Computed values

- Sb2Se3(100) (Pnma) with an Y3Ge5(001) (Fdd2) overlayer: r²SCAN+rVV10 shortest distance across 2.86 Å, interface dipole -0.0921 eV
- Pm-3m ScPt3(100) on P-42m AgIn5Se8(001): r²SCAN+rVV10 shortest distance across 2.48 Å, interface dipole -0.877 eV
- KCl(100) (Fm-3m) with an Ag(100) (Fm-3m) overlayer: r²SCAN+rVV10 shortest distance across 3.04 Å, interface dipole 1.19 eV
- Si3N4(10-10) (P31c) with a Rh(110) (Fm-3m) overlayer: r²SCAN+rVV10 shortest distance across 2.06 Å, interface dipole -1.39 eV
- BaTiO3(110) (P4mm) with an Au(110) (Fm-3m) overlayer, fit 2: r²SCAN+rVV10 shortest distance across 2.17 Å, interface dipole 0.974 eV
- MnPS3(001) (C2/m) with a HoHg(111) (Pm-3m) overlayer: r²SCAN+rVV10 shortest distance across 2.66 Å, interface dipole -1.82 eV
- Pnma Ni2Si(100) on P3121 Te(10-10): r²SCAN+rVV10 shortest distance across 2.46 Å, interface dipole -0.00129 eV
- As2Te3(100) (C2/m) with a Ti2AlC(0001) (P63/mmc) overlayer: r²SCAN+rVV10 shortest distance across 2.52 Å, interface dipole 0.0411 eV
- PbTiO3(100) (Pm-3m) with a TiC(100) (Fm-3m) overlayer: r²SCAN+rVV10 shortest distance across 2.01 Å, interface dipole 0.318 eV
- Cu2O(110) (Pn-3m) with a SnF3(110) (Fm-3m) overlayer, fit 2: r²SCAN+rVV10 shortest distance across 1.86 Å
- PbSe(100) (Fm-3m) with a Ta(100) (Im-3m) overlayer: r²SCAN+rVV10 shortest distance across 2.55 Å, interface dipole -0.131 eV
- BaWO4(112) (I41/a) with a Sr(10-10) (P63/mmc) overlayer, fit 3: r²SCAN+rVV10 shortest distance across 2.46 Å, interface dipole 0.239 eV
- NdN(100) (Fm-3m) with a Cu(100) (Fm-3m) overlayer: r²SCAN+rVV10 shortest distance across 2.06 Å, interface dipole 1.80 eV
- HfO2(010) (Pbca) with an Au(111) (Fm-3m) overlayer, fit 2: r²SCAN+rVV10 shortest distance across 2.21 Å
- Immm Nb3B4(001) on Cmcm SnSe(010), fit 2: r²SCAN+rVV10 shortest distance across 2.62 Å, interface dipole 0.326 eV
- NiSi3P4(100) (I-42m) with a K(100) (Im-3m) overlayer, fit 2: r²SCAN+rVV10 shortest distance across 2.94 Å, interface dipole -3.05 eV
- GaBO3(10-11) (R-3c) with a RuAl(100) (Pm-3m) overlayer: r²SCAN+rVV10 shortest distance across 2.00 Å, interface dipole 0.0112 eV
- Si(100) (Fd-3m) with a ScN(100) (Fm-3m) overlayer, fit 3: r²SCAN+rVV10 shortest distance across 1.80 Å, interface dipole -1.82 eV
- Im-3m Nb(110) on I-42d SiO2(110), fit 4: r²SCAN+rVV10 shortest distance across 2.14 Å
- ZnGa2O4(110) (Fd-3m) with a MoC(10-10) (P-6m2) overlayer: r²SCAN+rVV10 shortest distance across 1.41 Å, interface dipole 0.323 eV
- AlF3(11-20) (R-3c) with a ZrTe3(001) (P21/m) overlayer: r²SCAN+rVV10 shortest distance across 3.41 Å, interface dipole -0.251 eV
- BaHCl(001) (P4/nmm) with a Ti9Se2(010) (Pbam) overlayer: r²SCAN+rVV10 shortest distance across 2.56 Å, interface dipole 0.732 eV
- P63/mmc Be(0001) on P63/mmc Sc2O2S(0001): r²SCAN+rVV10 shortest distance across 1.65 Å, interface dipole 1.70 eV
- Pm-3m ScAl3(100) on Pnma Mg2SiO4(101): r²SCAN+rVV10 shortest distance across 2.13 Å, interface dipole 2.04 eV
- CuPN2(110) (I-42d) with a NiSi2(111) (Fm-3m) overlayer: r²SCAN+rVV10 shortest distance across 1.75 Å, interface dipole -0.565 eV
- AlSb(100) (F-43m) with a Ti3AlN(100) (Pm-3m) overlayer: r²SCAN+rVV10 shortest distance across 2.58 Å, interface dipole -0.482 eV
- BeO2H2(101) (P212121) with a TiSi2(001) (Fddd) overlayer: r²SCAN+rVV10 shortest distance across 2.06 Å, interface dipole 1.24 eV
- Pm-3m TbHg(110) on P-3m1 CaMg2As2(0001): r²SCAN+rVV10 shortest distance across 2.73 Å, interface dipole 0.603 eV
- Na2O(111) (Fm-3m) with an Au(111) (Fm-3m) overlayer: r²SCAN+rVV10 shortest distance across 2.90 Å, interface dipole 2.24 eV
- Fm-3m Au(100) on P21/c Ba3P14(010): r²SCAN+rVV10 shortest distance across 2.31 Å, interface dipole 0.669 eV
- MgO(100) (Fm-3m) with a Ti2GaN(0001) (P63/mmc) overlayer: r²SCAN+rVV10 shortest distance across 2.43 Å, interface dipole 2.71 eV
- MnTe(10-10) (P63/mmc) with a LaPd3(100) (Pm-3m) overlayer: r²SCAN+rVV10 shortest distance across 2.61 Å, interface dipole -0.286 eV